Computed values

crystal	method	remark	result
amorphous S-Ge-Se (30 at.% Ge and 30 at.% Se, balance S)	r²SCAN+rVV10	a learned potential made the glass	mean Born charge (Ge) 2.46 e; mean Born charge (S) -1.26 e; mean Born charge (Se) -0.80 e
amorphous Si51B36Al13 oxide	r²SCAN+rVV10	a learned potential made the glass; the cells have voids	mean Born charge (Al) 2.74 e; mean Born charge (B) 2.23 e; mean Born charge (O) -1.60 e; mean Born charge (Si) 3.25 e